{"formula": "CoTeS", "sg": "P3m1", "case": "sheet, 2 layers", "xc": "r2SCAN", "remark": "doubtful", "work function [eV]": 4.6}
{"formula": "tetragonal LaPtGa3", "sg": "I4mm, No. 107", "xc": "r2SCAN", "energy of formation [eV per atom]": -0.9}
{"formula": "Sc3HfTi4N8", "sg": "C2/m", "xc": "r2SCAN", "density of states within about 0.4 eV of the Fermi level [states/eV per atom]": 0.347, "energy of mixing from Sc3Hf5N8 and Sc3Ti5N8 in the R-3m structure [meV/atom]": 10.40}
{"formula": "tetragonal TiTaSn4", "sg": "I4/mcm, No. 140", "case": "Nb incorporated on the Ti sublattice, 1 in 4", "xc": "MS0", "density of states within about 0.4 eV of the Fermi level [states/eV per atom]": 0.584}
{"formula": "Ti2GaN", "sg": "P63/mmc", "case": "Ni substituting for Ga, 1 in 8", "xc": "HSE06", "substitution energy [eV]": 1.1}
{"formula": "Mg2Cd2S3Se", "sg": "P4/mmm", "xc": "rMS-RPBEl", "volume [Å³ per atom]": 20}
{"formula": "trigonal NbMo3N4", "sg": "P3m1, No. 156", "case": "W incorporated on the Nb sublattice (site 1 of 2), 16.7% W", "xc": "HSE06", "remark": "doubtful: the cell isn't fully relaxed", "density of states within about 0.4 eV of the Fermi level [states/eV per atom]": 0.280}
{"formula": "tetragonal ZrTa2Nb3", "sg": "P4/mmm, No. 123", "case": "(110)-oriented surface, 9.3 Å film", "xc": "r²SCAN+SOC", "density of states within about 0.2 eV of the Fermi level [states/eV per atom]": 1.336}
{"formula": "monoclinic Y3Cu8Ga", "sg": "Cm, No. 8", "case": "Sc incorporated on the Y sublattice (next to 12 Cu, 1 Ga and 3 Y), 1 in 9", "xc": "HSE06", "density of states within about 0.4 eV of the Fermi level [states/eV per atom]": 0.426}
{"formula": "tetragonal Ca2ScPt4Al3", "sg": "P-4m2, No. 115", "case": "neutral Al vacancy defect (8-fold site), 30-atom cell", "xc": "PBEsol", "density of states within about 0.4 eV of the Fermi level [states/eV per atom]": 0.493}
{"formula": "hexagonal Mg3Rh2NiIn3", "sg": "P-62m, No. 189", "case": "(10-10)-oriented surface, 13.1 Å film", "xc": "r²SCAN+rVV10", "work function [eV]": 4.2}
{"formula": "tetragonal Y2ScTe2", "sg": "P4/mbm, No. 127", "xc": "r²SCAN+SOC", "remark": "doubtful: it includes the strain energy of another functional's geometry", "energy of formation [eV per atom]": -1.1}
{"formula": "rhombohedral Ga4AlPSb4", "sg": "R3m, No. 160", "case": "Cd incorporated on the Ga sublattice (site 3 of 4), 1 in 12", "xc": "r2SCAN", "lattice constant a [Å]": 4.256, "lattice constant c [Å]": 52.55, "mean distance from the doped site to its 4 nearest neighbours [Å]": 2.741, "change in volume per atom [%]": 1.020}
{"formula": "rhombohedral BaSrZnAl", "sg": "R3m, No. 160", "xc": "PBEsol", "remark": "without LO-TO splitting", "top optical phonon [cm⁻¹]": 251}
{"formula": "tetragonal CrTiZrN3", "sg": "I4mm, No. 107", "case": "neutral Cr-on-Zr antisite, 30-atom cell", "xc": "PBEsol+DMFT", "largest lasting moment of a d shell in the paramagnet [μB]": 2.784, "largest instantaneous moment of a d shell [μB]": 3.140}
{"formula": "tetragonal Sc3BiTe2", "sg": "I4/mmm, No. 139", "case": "(110)-oriented surface, 5.8 Å film", "xc": "r2SCAN", "surface energy [J/m²]": 0.3}
{"formula": "monoclinic InAl3P2As2", "sg": "Cm, No. 8", "case": "O incorporated on the P sublattice (next to 3 Al and 1 In), 1 in 8", "xc": "PBEsol", "remark": "doubtful: it relaxed to a cell whose proportions differ from the given one's by over 8%", "net spin moment of the cell [μB]": 0.833, "largest spin moment on one atom [μB]": 0.119}
{"formula": "tetragonal LaRu2Ge2", "sg": "I4/mmm, No. 139", "xc": "LDA", "theoretical band gap [eV]": 0.0}
{"formula": "monoclinic In2Ga2N3As", "sg": "Cm, No. 8", "case": "(010)-oriented surface, 6.8 Å film", "xc": "PBEsol", "electron affinity [eV]": 4.5}
{"formula": "Ag3Zn2F8", "sg": "C2/m", "xc": "HSE06", "density of states within about 0.4 eV of the Fermi level [states/eV per atom]": 0.297}
{"formula": "tetragonal Cs4TeHI", "sg": "I4mm, No. 107", "case": "(100)-oriented surface, 8.5 Å film", "xc": "r2SCAN", "ionization potential [eV]": 2.7}
{"formula": "monoclinic MgCd2S2Te", "sg": "Cm, No. 8", "xc": "r2SCAN", "shear modulus (Hill average) [GPa]": 16.69, "Young's modulus (Hill average) [GPa]": 45.26, "Poisson's ratio (Hill average)": 0.356, "longitudinal speed of sound in a polycrystal [km/s]": 4.108, "transverse speed of sound in a polycrystal [km/s]": 1.942, "elastic Debye temperature [K]": 215.4}
{"formula": "orthorhombic K2P3", "sg": "Fddd, No. 70", "case": "neutral K self-interstitial, 40-atom cell", "xc": "LDA", "theoretical widest gap near the Fermi level [eV]": 0.779, "theoretical gap between filled and empty levels [eV]": 0.000}
{"formula": "orthorhombic RbKAu2", "sg": "Amm2, No. 38", "xc": "r2SCAN", "theoretical band gap [eV]": 0.3}
{"formula": "tetragonal BaPdGa6", "sg": "P4/mmm, No. 123", "xc": "r2SCAN", "lattice constant a [Å]": 4.468, "lattice constant c [Å]": 8.093}
{"formula": "orthorhombic MgZn4O5", "sg": "Immm, No. 71", "case": "Ga incorporated on the Zn sublattice (site 1 of 2), 1 in 20", "xc": "r2SCAN", "lattice constant a [Å]": 3.023, "lattice constant b [Å]": 4.261, "lattice constant c [Å]": 15.11, "mean distance from the doped site to its 6 nearest neighbours [Å]": 2.029, "change in volume per atom [%]": 0.968}
{"formula": "orthorhombic Na2CoS2", "sg": "Ibam, No. 72", "case": "As incorporated on the S sublattice, 1 in 12", "xc": "LDA", "density of states within about 0.4 eV of the Fermi level [states/eV per atom]": 0.731, "spin polarisation near the Fermi level [%]": -17.43, "net spin moment of the cell [μB]": 10.41, "largest spin moment on one atom [μB]": 1.725}
{"formula": "rhombohedral KCrSeTe", "sg": "R3m, No. 160", "xc": "r2SCAN", "net moment [μB per atom]": 0.8}
{"formula": "rhombohedral Ti2Co3Ir3", "sg": "R-3m, No. 166", "xc": "LDA (VWN)", "density of states within about 0.4 eV of the Fermi level [states/eV per atom]": 1.152}
{"formula": "trigonal Ba6RhSb2", "sg": "P31m, No. 157", "case": "neutral Ba vacancy defect (11-fold site), 27-atom cell", "xc": "PBEsol", "remark": "doubtful: a label or description may not fit the structure that was computed", "density of states within about 0.4 eV of the Fermi level [states/eV per atom]": 0.770}
{"formula": "orthorhombic CdZn3S4", "sg": "Pmn21, No. 31", "case": "(010)-oriented surface, 13.4 Å film", "xc": "LDA", "ionization potential [eV]": 6.0}
{"formula": "rhombohedral TaVMoC2", "sg": "R3m, No. 160", "case": "(11-20)-oriented surface, 6.0 Å film", "xc": "optB88-vdW", "work function [eV]": 4.2}